Calculated properties

compound & system & functional & result \\
\hline
layered hexagonal (held flat) AlN with P on 4.17% of the anion sites & stress-free, Al48P2N46 cell & r²SCAN+rVV10 & effective coordination number (ECN) of Al 4.5; d$_{mean}$(Al), bond length 1.955 Å; effective coordination number (ECN) of N 4.5; d$_{mean}$(N), bond length 1.949 Å; effective coordination number (ECN) of P 4.9; d$_{mean}$(P), bond length 2.176 Å \\
antipolar orthorhombic (Pbca) ZrO$_2$ with Al on 6.25% of the cation sites and compensating vacancies on 1.56% of the O sites, the dopants filling adjacent cation planes in turn normal to the polar phase's b axis & fully relaxed Zr$_{30}$Al$_2$O$_{63}$ supercell & r²SCAN+rVV10 & effective coordination number (ECN) of Al 5.1; d$_{mean}$(Al), bond length 1.932 Å; effective coordination number (ECN) of Zr 6.7; d$_{mean}$(Zr), bond length 2.143 Å; effective coordination number (ECN) of O 3.3; d$_{mean}$(O), bond length 2.125 Å \\
antipolar orthorhombic (Pbca) ZrO2 with Al on 12.5% of the cation sites and compensating vacancies on 3.12% of the O sites, with the dopants filling adjacent cation planes in turn, normal to the polar phase's c axis & stress-free, Zr28Al4O62 cell & r²SCAN+rVV10 & effective coordination number (ECN) of Al 5.2; d$_{mean}$(Al), bond length 1.917 Å; effective coordination number (ECN) of Zr 6.7; d$_{mean}$(Zr), bond length 2.140 Å; effective coordination number (ECN) of O 3.3; d$_{mean}$(O), bond length 2.104 Å \\